Computed values

ωB97X-D3(BJ) run on pre-reaction complex of the gas-phase ligand exchange MoF₅ + SiH(CH₃)₃ → MoHF₄ + SiF(CH₃)₃, S = 1/2 finished: r_Mo–F (bond cleaved in the reaction) = 1.89 Å, MBO of the Mo–F bond that breaks in the reaction = 0.83, r_Si–H (bond cleaved in the reaction) = 1.54 Å, MBO of the Si–H bond that breaks in the reaction = 0.58, r(Mo–H) for the bond made in the reaction = 1.94 Å, MBO(Mo–H) for the bond formed during the reaction = 0.34
DFT (r2SCAN) run on beta-Ga₂O₃, complex formed by the H interstitial and an In dopant on a Ga site, Ga site (6 × O, 1.94–2.07 Å), q = +1 finished: q_Bader(O) averaged over 2 atoms 2.8 Å from the defect center = -1.31 e, O Bader charge (one atom, 2.9 Å from the defect center) = -1.29 e, O Bader charge (one atom, 3.1 Å from the defect center) = -1.29 e, O Bader charge (one atom, 3.2 Å from the defect center) = -1.31 e, Ga Bader charge (one atom, 3.3 Å from the defect center) = 1.90 e, O Bader charge (one atom, 3.5 Å from the defect center) = -1.31 e
ωB97X-D3(BJ) run on gas-phase ligand exchange Cu(acac)2 + Al(CH3)3 → Cu(acac)(CH3) + Al(acac)(CH3)2, acac: acetylacetonate finished: ΔrS(298 K, 1 bar) = 12.8 J/(mol K), zero-point vibrational energy contribution to the heat of reaction = 2.9 kJ mol⁻¹
PW6B95-D3(BJ)//ωB97X-D3(BJ) run on vapor-phase conversion of SnCl₄ to Sn(CH₃CH(CH₃)O)Cl₃ by protonolysis with CH₃CH(CH₃)OH (byproduct HCl) (remark: the same calculation in ωB97M-V missed its lab check on activation energies; the saddle lies below the separated products) finished: activation enthalpy ΔH‡ at 298 K for the singlet pathway from isolated reactants = 41.1 kJ mol⁻¹
ωB97M-V/C-PCM//B3LYP-D4 run on aqueous reaction of water with the Sc₂O₃ model cluster Sc(OH)₂(H₂O)-OSc(OH)₂(H₂O) that breaks the Sc–O bond, 3 extra explicit H2O, pure water, hydrolysis reaction (remark: this method missed its lab check; includes the metal's uptake of water; the metal may hold too few waters; forms with a further bridge, which can be much lower, were left out) finished: relative Gibbs energy of the pre-reactive complex (25 °C, separated reactants as zero) = -94.6 kJ mol⁻¹, ΔG‡ (Sc–O cleavage, 25 °C, vs. separated reactants) = -56.0 kJ mol⁻¹, relative free energy of the product complex (PC) at 25 °C, with the sum of the isolated reactants set to zero = -67.3 kJ mol⁻¹
DD-RSH-CAM run on monoclinic As2Se3 (P21/c), Sc on As's site, on the 4e site with 3 Se neighbours at a mean 2.42 Å (remark: a charge may not be stable; a further charge may be stable) finished: q_min (lowest stable charge state) = -1 e
ωB97M-V//ωB97X-D3(BJ) run on the gas-phase protolysis Co(EtCp)2 + CH3OH → Co(CH3O)(EtCp) + EtCpH, EtCpH: 1-ethylcyclopentadiene (remark: this method missed its lab check on activation energies; the saddle lies below the separated products) finished: enthalpy of activation at 298 K relative to the separated reactants on the quartet path = 64.2 kJ mol⁻¹
r2SCAN+rVV10 run on one Ne atom on free-standing graphene with a divacancy whose 4 rim atoms are replaced by N, in its physisorption well finished: distance from the midplane of the sheet = 2.46 Å, radial distance from the surface normal through the defect centre = 0.47 Å, Bader charge on Ne = -0.01 e, nearest-neighbor distance from guest Ne to sheet N = 3.10 Å, nearest-neighbor distance from guest Ne to sheet C = 3.35 Å, largest atomic shift in the 2D host lattice = 0.02 Å
r2SCAN+rVV10 run on antipolar Pbca Hf₀.₅Zr₀.₅O₂ (010) slab in vacuum (6 cation layers), Miller indices referred to a 10.0 × 5.2 × 5.1 Å cell, alternating Hf and Zr planes, clean surface (remark: not checked against measurements; it may have no barrier to the lower form; only metastable) finished: specific surface energy (mean of both faces) = 2.1 J/m², total energy relative to the bulk m-phase (P21/c) = 573.3 meV per cation, E − E_min (E_min: lowest energy found for this film) = 15 meV per cation, magnitude of the vacuum-level offset between the two faces = 0.90 eV
B2GP-PLYP-D3(BJ)//ωB97X-D3(BJ) run on gas-phase dissociative electron attachment e⁻ + YEt2(OH) → YEt2⁻ (rearranged) + OH (remark: not checked against measurements) finished: 0 K thermochemical threshold energy = 4.73 eV
r2SCAN+rVV10 run on Ge(110):F (1 F per top Ge), etch step (*Ge)(*GeF)2GeF + H2O(g) → (*Ge)(*GeF)2Ge(OH) + HF(g) (H2O replacing F), periodic slab with a lateral area of 1.36 nm² (remark: this method missed its lab check on barriers) finished: Ea (from the adsorbed state) = 0.38 eV, transition-state energy relative to the separated reactants = -0.25 eV, reverse barrier from an intermediate = 0.15 eV, overall energy barrier (largest increase from any state to a subsequent one, including desorption) = 0.65 eV
r2SCAN-D4//ωB97X-D3(BJ) run on reactant complex (RC) of the oxidative addition Pt(CH₃)₂(CO)(g) + CH₃OH(g) → PtH(CH₃O)(CH₃)₂(CO)(g), singlet state (remark: not checked against measurements) finished: enthalpy change from the free reactants at 298 K = -72.6 kJ mol⁻¹